First-principles data

At the HISS level, an O vacancy near the interface of SiO2 on relaxed Si0.25Ge0.75(001) (0.4 Å into the Si0.25Ge0.75 from interface 2, at a site bonded to 2 Si) (remark: one site in one model; shallow levels aren't counted) shows an equilibrium defect charge state across the full band gap of Si0.25Ge0.75 of 0.00 e.